DFT results

| Crystal | Method | Longest Ta-N bond length in the adsorbate [angstrom] | Longest C-N bond length in the adsorbate [angstrom] |
|---|---|---|---|
| Ta((CH3)3CN)(N(CH3)2)N adsorbed on N-terminated ε-TaN(10-11) | rev-vdW-DF2 | 2.09 | 1.50 |